DFT results

With optB88-vdW//rev-vdW-DF2, we obtain for the reaction cyclo[C(C)CHCHCHCH]* → cyclo[C(C)CCHCHCH]* + H* on Ru(0001) (remark: not checked against measurements) a reaction energy (each species adsorbed separately) of 0.33 eV. Calculations on the reaction Ir(acac)(CO)* → Ir(acac)* + CO* on Al/Ir-terminated IrAl(110) (acac: acetylacetonate) with rev-vdW-DF2 (remark: this method puts whole depositions too far uphill) yield a reaction energy (each species adsorbed separately) of 0.16 eV.